Y4CoPtPd in P2/m, #10 by vdW-DF-cx => density of states within about 0.4 eV of the Fermi level 0.723 states/eV per atom
urea phase IV (CH4N2O), pressure: 0.5 GPa by rVV10 => longest distance from O to its first shell of neighbours 1.272 Å, change in volume -4.737 %
Zr5S4 in I4/m, #87, pressure: 20 GPa by PBEsol => calculated band gap 0.0 eV
ordered Y2SiSe0.5S0.5 in R3m, #160 by PBEsol => formation energy -1.3 eV per atom
ScGa2AlN4 in Pm, +6.75% shear strain between [100] and [010] by LDA (remark: doubtful) => hole mass (harmonic mean over directions) 0.760 m_e
LaRuIrAsP in C222, #21 by LDA (remark: doubtful: it includes the strain energy of another functional's geometry) => energy relative to the C2221 order 7.437 meV/atom
Ti8FeCo3In4 in P1, at 12 GPa by PBEsol => volume 15 Å³ per atom
Mg2AlO4 in I4/mmm, #139 by PBEsol => volume 10 Å³ per atom